DFT-r2SCAN predicts that AlCaGeF (#129) (calculated at 300 K) has a median speed (heat carriers along the best direction) of 1.9 km/s and a median lifetime (heat carriers along the best direction) of 3.6 ps.